Simulation summary

Crystal	Symmetry	System	Theory	Remark	Result
HgBe3S2Se2	Pmm2	+1.6% biaxial strain parallel to (001)	HISS	-	theoretical smallest direct gap 2.866 eV
SrPtCu	P-6m2	using the SrPtZn cell parameters	DFT (PBEsol)	-	theoretical band gap 0.00 eV
VMoF6	R-3	+2.25% [11-20] uniaxial strain	r2SCAN meta-GGA	-	lowest optical phonon at the zone centre (negative if imaginary) 120.8 cm⁻¹
PdCu5	P-62m	using the PdZn5 cell parameters	DFT-LDA	-	density of states within about 0.2 eV of the Fermi level 0.370 states/eV per atom
ordered NaMg0.5Zn0.5Sb0.25As0.75	Fmm2	-	r2SCAN+D3(BJ)	doubtful: it includes the strain energy of another functional's geometry	formation energy -0.51 eV/atom
VCr3B2	Fmm2	+0.8% [001] uniaxial strain	r2SCAN meta-GGA	-	volume 9.6 Å³/atom
PdPt3Zn4	P4/mmm	-	HISS	-	theoretical band gap 0.00 eV
Ta5MoN6	Imm2	-	DFT-LDA	-	density of states within about 0.4 eV of the Fermi level 0.294 states/eV per atom
MoPt2	Immm	-	PBEsol+DMFT	-	largest lasting moment of a d shell in the paramagnet 0.133 μB; largest instantaneous moment of a d shell 1.787 μB; mass enhancement of the quasiparticles 1.080
ScSb3Se4S2	Pm	-	r2SCAN+D3(BJ)-ATM	-	formation energy -0.75 eV/atom
ZrTiBSe	P-6m2	-	DFT (PBEsol)	-	formation energy -1.05 eV/atom
Cd3In2GaP3Se3	Cm	-	HISS	-	volume 25.6 Å³/atom
KSbO2	C2/c	-	r2SCAN meta-GGA	-	static dielectric constant 10.0
RbCs2As	Fm-3m	-	vdW-DF3-opt1	-	mean electron effective mass 0.16 m_e
Ti4Zr	I4/m	-	r2SCAN meta-GGA	-	resistivity from phonons at 300 K (in the basal plane) 71.51 μΩ cm; resistivity from phonons at 300 K (along c) 102.9 μΩ cm; electron-phonon coupling constant λ 0.662; electrons' mean free path at 300 K 1.967 nm
Sc6Al2O	Fm-3m	-	DFT (PBEsol)	-	lowest optical phonon at the zone centre (negative if imaginary) 106.0 cm⁻¹